DFT (r2SCAN) predicts that Sr(BF₄)F [C2/c] (remark: elastically unstable) has an elastic constant (C44) of -2.7 GPa, an elastic constant (C55) of 28.5 GPa, an elastic constant (C66) of 2.1 GPa, an elastic constant (C15) of -18.3 GPa, an elastic constant (C25) of -1.3 GPa and an elastic constant (C35) of 7.5 GPa.

DFT (r2SCAN) gives Ti3W(PO4)6 [R3] an elastic constant (C15) of -2.0 GPa.

DFT (r2SCAN) gives BaSrCa₂Ni [P4/mmm] an elastic constant (C11) of 34.0 GPa, an elastic constant (C12) of 13.9 GPa, an elastic constant (C13) of 13.9 GPa, an elastic constant (C33) of 33.4 GPa, an elastic constant (C44) of 11.8 GPa and an elastic constant (C66) of 13.5 GPa.

DFT (r2SCAN) gives potassium metaborate [R3̄c] an elastic constant (C11) of 83.0 GPa, an elastic constant (C12) of 36.3 GPa, an elastic constant (C13) of 25.5 GPa, an elastic constant (C33) of 35.6 GPa, an elastic constant (C44) of 11.2 GPa and an elastic constant (C14) of -2.1 GPa.

DFT (r2SCAN) gives Ta₂MoCo [P4/mmm] an elastic constant (C11) of 379 GPa, an elastic constant (C12) of 161 GPa, an elastic constant (C13) of 140 GPa, an elastic constant (C33) of 366 GPa, an elastic constant (C44) of 60.0 GPa and an elastic constant (C66) of 70.8 GPa.

DFT (r2SCAN) predicts that Cd3(SeO3)2(SeO4) [P21] has an elastic constant (C44) of 12.3 GPa, an elastic constant (C55) of 22.8 GPa, an elastic constant (C66) of 5.6 GPa, an elastic constant (C15) of -4.9 GPa, an elastic constant (C25) of -9.2 GPa and an elastic constant (C35) of -3.6 GPa.

DFT (r2SCAN) predicts that Y₂MoSiO₈ [I4̄] (remark: elastically unstable) has an elastic constant (C11) of 246 GPa, an elastic constant (C12) of 173 GPa, an elastic constant (C13) of 100 GPa, an elastic constant (C33) of 246 GPa, an elastic constant (C44) of 24.9 GPa and an elastic constant (C66) of 49.9 GPa.

DFT (r2SCAN) gives Sc4PtC2 [Cmcm] an elastic constant (C44) of 41.7 GPa, an elastic constant (C55) of 53.6 GPa and an elastic constant (C66) of 78.9 GPa.